DFT results

compound & space group & case & theory & formation energy [eV per atom] & expt. \\
\hline
cubic SiO2 & I-43m, #217 & - & DFT (r2SCAN) & -3.01 & SiO2 (phase not stated): formation enthalpy = -910.9 kJ/mol (298.15 K, solid) \\
thortveitite-type V2Cd2O7 & - & - & SCAN & -2.19 & - \\
orthorhombic AlAuO2 & Pna2_1, #33 & - & r2SCAN+rVV10 & -1.88 & - \\
In5AlS9 & P63cm & - & r2SCAN+rVV10 & -0.80 & - \\
tetragonal RuP4 & P4_12_12, #92 & - & DFT (r2SCAN) & -0.51 & - \\
orthorhombic Al6Ca3N8 & Pbam, #55 & - & DFT (r2SCAN) & -1.36 & - \\
Pd3CuZn5 & C2/m & no spin & DFT (r2SCAN) & -0.42 & - \\
chalcopyrite BeCN2 & - & - & DFT (r2SCAN) & -0.47 & - \\